DFT results

Q: What does HSE06 give for Hg3Mg6SeS5Te3 [P31m]?
A: The harmonic average of the effective mass of holes over crystal directions is 0.272 m_0 and the energy relative to the composition-weighted average of HgMg2Se2Te and HgMg2S2Te in their P3m1 forms is -1.458 meV/atom.

Task: estimate the GLLB-SC result for ordered ScSBr0.5I0.5 [Pmm2].
Answer: harmonic average of the effective mass of holes over crystal directions 0.546 m_0